DFT results

Q: What does optB86b-vdW give for a 7-layer-thick WSe2 film stacked AbA-BcB-CaC-AbA-BcB-CaC-AbA (atomic planes listed from the bottom, A/B/C for anions and a/b/c for cations) (remark: not checked against measurements)?
A: The mean electrostatic potential at layer 2's atoms minus layer 1's (from the bottom) is -41.0 mV, the mean electrostatic potential at layer 3's atoms minus layer 2's (from the bottom) is -50.8 mV, the mean electrostatic potential at layer 4's atoms minus layer 3's (from the bottom) is -50.8 mV, the mean electrostatic potential at layer 5's atoms minus layer 4's (from the bottom) is -50.8 mV, the mean electrostatic potential at layer 6's atoms minus layer 5's (from the bottom) is -50.9 mV and the mean electrostatic potential at layer 7's atoms minus layer 6's (from the bottom) is -58.6 mV.

Task: estimate the rev-vdW-DF2 result for CH3C overlayer on Ir(111) (periodic surface cell of 1.03 square nanometres).
Answer: mean formation energy per adsorbate (1.0 per nm², against CH4(g) and H2(g)) 0.64 eV, mean formation energy per adsorbate (2.9 per nm², against CH4(g) and H2(g)) 0.71 eV, mean formation energy per adsorbate (3.9 per nm², against CH4(g) and H2(g)) 0.75 eV, mean formation energy per adsorbate (4.8 per nm², against CH4(g) and H2(g)) 0.80 eV, mean formation energy per adsorbate (5.8 per nm², against CH4(g) and H2(g)) 0.84 eV and mean formation energy per adsorbate (6.8 per nm², against CH4(g) and H2(g)) 0.89 eV

Task: estimate the r2SCAN+rVV10//rev-vdW-DF2 result for the reaction RuOF4(g) + (CH3)2NNH2(g) → Ru(s) + CF2O(g) + HCN(g) + 5/2 H2(g) + 1/2 N2(g) + 2 HF(g) (remark: this method missed its lab check, putting depositions too far uphill).
Answer: electronic reaction energy -1.04 eV, reaction free energy with each gas at 1 bar (200 °C) -4.95 eV, reaction free energy with each gas at 1 bar (300 °C) -5.62 eV and reaction free energy with each gas at 1 bar (400 °C) -6.30 eV

Task: estimate the r2SCAN result for nitrogen substituting for oxygen in amorphous InGaZnO4 (at the oxygen site bound to gallium at 1.85 and 1.86 Å and to zinc at 2.11 Å before defect formation) (remark: a learned potential made the glass; not checked against measurements, and a related check on crystals missed; a single hole may be bound too weakly; one site in one model; includes a lasting rearrangement of the glass).
Answer: effective correlation energy U 0.21 eV

Q: What does HSE06 give for Si_N-V_N in β-silicon nitride (charge +1, spin 1/2, on the N site with 3 Si at a mean 1.73 Å and the N site with 3 Si at a mean 1.74 Å, about C1 symmetry, nucleus: Si with 4 N at 1.72 to 1.74 Å, 5.93 Å from the atom with the most spin) (remark: the isotropic part lacks core polarization)?
A: The principal ²⁹Si hyperfine value (smallest in size) is -20.2 MHz, the principal ²⁹Si hyperfine value (middle in size) is -20.3 MHz and the principal ²⁹Si hyperfine value (largest in size) is -26.0 MHz.

Q: What does r2SCAN-D4//ωB97X-D3(BJ) give for dissociative electron attachment to gas-phase SbHBr2 yielding SbBr2⁻ + H (remark: not checked against measurements; a ground state's spin is unsure)?
A: The thermochemical threshold energy at 0 K is 0.49 eV.

Q: What does r2SCAN+rVV10 give for isolated cobalt atom on a free-standing hexagonal BN monolayer with a single nitrogen vacancy (remark: not checked against measurements; leaving the opening costs more)?
A: The barrier to pass through the sheet from where it lands (from above) is 3.16 eV and the barrier to pass through the sheet from where it lands (from below) is 3.16 eV.

Q: What does PBE0-D3(BJ)//ωB97X-D3(BJ) give for gaseous Al2Me6 (name: trimethylaluminium dimer)?
A: The vertical ionization energy is 9.01 eV and the adiabatic ionization energy is 8.27 eV.

Task: estimate the ωB97X-D3(BJ) result for the transition state of the gas-phase reaction Al(CH3CH(CH3)O)(CH3)2 + B(OH)(OSiH3)2 → Al(OB(OSiH3)2)(CH3CH(CH3)O)(CH3) + CH4 (singlet path; second reactant: a molecular model of boron's hydroxyl; surface modeled: silica).
Answer: H-C distance (forming bond) 1.50 Å and H-C Mayer bond order (forming bond) 0.39

Task: estimate the r2SCAN ΔSCF on HSE06 geometries result for an O atom (bonded to 1 Si at 1.59 Å and 1 Hf at 2.01 Å with an angle of 146°; 1.3 Å into the amorphous SiO2 from the interface) in a stack of monoclinic HfO2(001) on amorphous SiO2 (remark: atoms' shifts narrowly missed their lab check; one small model of the interface; includes this model's interface dipole).
Answer: core-level O 1s binding-energy shift (relative to the mean line inside the monoclinic HfO2) -0.02 eV

Task: estimate the harmonic transition-state theory on rev-vdW-DF2 result for the dissociation step *CNC(CH3)NC → *CH3CNC + *CN on the (111) facet of Rh (remark: this method missed its lab check on barriers).
Answer: log10 of the forward rate constant in s⁻¹ (200 °C) -7.0, log10 of the forward rate constant in s⁻¹ (300 °C) -3.6, log10 of the forward rate constant in s⁻¹ (400 °C) -1.1 and log10 of the backward rate constant in s⁻¹ (300 °C, per site at unit coverages) 6.5

Q: What does r2SCAN on r2SCAN+rVV10 geometries give for a freestanding (110)-oriented tetragonal HfO2 (P42/nmc) thin film with a thickness of 7 cation layers (hkl relative to a 3.6 Å × 3.6 Å × 5.2 Å cell, unpassivated, symmetry enforced) (remark: not checked against measurements; keeps its phase only while its symmetry is held)?
A: The surface energy (mean of both faces) is 1.93 J/m2, the energy relative to the bulk monoclinic (P21/c) phase is 595.8 meV per cation and the magnitude of the difference between its faces' vacuum levels is 0.00 eV.

Task: estimate the HSE06 result for interstitial oxygen in amorphous indium gallium oxide (In:Ga = 1:1) (site relaxing to a peroxide at q = 0, d(O–Ga) = 2.00 Å and d(O–In) = 2.16 Å on the first O, d(O–In) = 2.22, 2.34, 2.53 Å on the second) (remark: a learned potential made the glass; not checked against measurements, and a related check on crystals missed; a single hole may be bound too weakly; one site in one model).
Answer: transition level below conduction band (0/-1) 0.48 eV, transition level below conduction band (-1/-2) 1.34 eV, transition level above valence band (0/-1) 2.29 eV and transition level above valence band (-1/-2) 1.43 eV

Task: estimate the PBEsol + a Boltzmann size-effect model result for CaCu5-type Cu5La (single-crystalline, specularity parameter p = 0, average over crystal orientations) (remark: not checked against measurements; its bulk resistivity comes from a calculation that missed its lab check; the phonons aren't converged).
Answer: thin-film resistivity at 295 K (5 nm thick) 37.7 μΩ cm, thin-film resistivity at 295 K (10 nm thick) 31.4 μΩ cm, thin-film resistivity at 295 K (20 nm thick) 28.2 μΩ cm and thin-film resistivity at 295 K (50 nm thick) 26.4 μΩ cm

Task: estimate the r2SCAN+rVV10 result for wurtzite Al0.67Sc0.33N with Zn on 8.33% of the cation sites and Ti on 8.33% of the cation sites (stress-free, one quasi-random Al24Sc16Ti4Zn4N48 cell, single domain) (remark: functionals disagree widely).
Answer: clamped-ion piezoelectric constant e33 -0.59 C/m² and internal-strain part of the piezoelectric constant e33 3.65 C/m²

Task: estimate the LAK on r2SCAN geometries result for P-4m2 Si3Ge doped with 1.5×10²¹ cm⁻³ B (12.5% of the Ge sites) (ordered alloy, neutral dopants in a periodic supercell, undoped r2SCAN lattice parameters, without SOC) (remark: not checked against measurements).
Answer: band velocity relative to the undoped band's (corrected for the array's band folding, at the Fermi surface) 0.99, spectral weight kept by the unfolded band (at the Fermi surface) 98 %, share of the band on B (at the Fermi surface) 3.1 % and share of the band on the replaced atom before doping (at the Fermi surface) 4.2 %